Formula  Space group  Case  Functional  Remark  Result
Mn₂Al₃Si₂  Cm, no. 8  (010) facet, 7.5 Å slab  PBEsol  -  magnetization M 0.2 Bohr magnetons per atom
La₃Pd  -  thin (100)-oriented layer, thickness ≈ 7 Å, Y substituted for the outermost La  HSE06  -  near-Fermi-level density of states (DOS, window half-width ≈ 0.2 eV) 0.908 states/eV per atom
Ni₆BSi₂  P31m, no. 157  V_Ni⁰ defect (13-fold site), 27 atoms per supercell, pure elements as reference  LDA  doubtful: it includes the strain energy of another functional's geometry  defect formation energy 1.4 eV
MoRu7Co2  Cm  neutral Co vacancy (site 1 of 2), 30-atom cell  LDA  -  near-Fermi-level density of states (DOS, window half-width ≈ 0.4 eV) 1.071 states/eV per atom
Sr₂Bi₂O₂Te₃  C2/m, no. 12  -  vdW-DF2  doubtful: it includes the strain energy of another functional's geometry  ΔEf -1.5 eV/atom
TaNi₂Al₅  I4/mmm, no. 139  Zr_Ta defect, sublattice concentration 1/5  HSE06  -  near-Fermi-level density of states (DOS, window half-width ≈ 0.4 eV) 0.212 states/eV per atom
ZrV₃Co₂  Fmm2, no. 42  -  r2SCAN  -  near-Fermi-level density of states (DOS, window half-width ≈ 0.4 eV) 1.084 states/eV per atom
CdMg₂ZnS₄  C2, no. 5  -  r2SCAN  -  hole effective mass mh* harmonically averaged over directions 0.576 m0
Ca4GeTe2S3  C2  -  PBEsol  -  ΔEf -1.5 eV/atom
Y₃Rh₂AuIn₃  P31m, no. 157  Au_Rh⁰ defect, 27-atom simulation cell  SCAN+rVV10  -  near-Fermi-level density of states (DOS, window half-width ≈ 0.4 eV) 0.587 states/eV per atom
CdHg₃S₂SeTe  Amm2, no. 38  -  PET-OMat-S (machine-learned potential)  -  Hill shear modulus 13.41 GPa; modulus of elasticity (Hill average) 36.39 GPa; frequency of the highest optical mode at Γ in the computed cell 240.3 1/cm; mixing enthalpy with respect to Amm2 Cd₄S₂SeTe and Amm2 Hg₄S₂SeTe 9.052 meV/atom; Poisson's ratio (Hill) 0.357; polycrystalline longitudinal sound velocity 2.983 km s⁻¹
SrCaAuP  Cm  -  r2SCAN+rVV10  doubtful  hole effective mass mh* harmonically averaged over directions 1.679 m0